When a (110) slab of LiLu₂Pt (Fm-3m) (7.2 Å thick film) is calculated with PET-OMAD-S (machine-learned potential), the surface energy is 1.18 J/m2.
When a (11-20) slab of ferroelectric lithium niobate (R3c) (7.8 Å thick film) is calculated with DFT-PBE, the surface energy is 1.03 J/m2.
We ran DFT-r2SCAN on the (010) surface of PtPd5Si3 (Amm2) (22.2 Å film) and found that its surface energy is 1.55 J/m2.
In experiments on In (phase not stated), the mean surface energy is 0.674 J/m² (high temperature, printed temperature unit doubtful). We ran r2SCAN+SOC on the (111) surface of In (Im-3m) (8.8 Å film) and found that its surface energy is 0.35 J/m2.
Measurements on ZrO2 (amorphous) find a mean surface energy of 0.7 J/m² (surface enthalpy, derived from experimental data). We ran vdW-DF-cx on a (100) slab of ferroelectric orthorhombic zirconia (7.9 Å thick film) (remark: doubtful: it includes the strain energy of another functional's geometry) and found that its surface energy is 1.64 J/m2.
We ran PET-OMat-S (machine-learned potential) on a (100) slab of ScCo₂Si₂ (I4/mmm) (7.5 Å thick film) and found that its surface energy is 2.25 J/m2.
When a (11-20) slab of TiCrC₂ (R-3m) (7.3 Å thick film) is calculated with MACE-MPA-0 (machine-learned potential), the surface energy is 2.71 J/m2.
In the lab, SiO2 (amorphous) shows a mean surface energy of 0.259 J/m² (296 K, heat of solution). We ran Vashishta (force field) on a (100) slab of alpha-cristobalite silica (P4₁2₁2) (5.1 Å thick film) and found that its surface energy is 0.44 J/m2.
When a (11-20) slab of 2H-copper scandium oxide (6.4 Å thick film) is calculated with DFT-PBE (remark: doubtful: it includes the strain energy of another functional's geometry), the surface energy is 1.07 J/m2.
When the (010) surface of Cd3ZnSe4 (Cm) (6.3 Å film) is calculated with PET-OMAD-S+D3(BJ) (machine-learned potential), the surface energy is 0.55 J/m2.
When the (100) surface of In2O3 (C2/m) (5.8 Å film) is calculated with PW91 (remark: doubtful: it includes the strain energy of another functional's geometry), the surface energy is 0.71 J/m2.
When a (11-20) slab of InBSb₂ (P3m1) (8.1 Å thick film) is calculated with DFT (LDA) (remark: doubtful: it includes the strain energy of another functional's geometry), the surface energy is 0.31 J/m2.